[SevenNet-0+D3(BJ) (machine-learned potential)] triclinic W₂SeS₂Te in P1: bulk modulus = 50 GPa
[r2SCAN meta-GGA] KCs2P in Fm-3m: lowest optical phonon at the zone centre (negative if imaginary) = 52.75 cm⁻¹
[PET-MAD-S 1.6+D3(BJ) (machine-learned potential)] monoclinic Ra₄Sr₂Se₅S in C2/m: formation energy = -2.3 eV/atom
[r²SCAN+D3(BJ)-ATM] rhombohedral K₆Au₂Se₃S in R3: mean electron effective mass = 0.44 m_e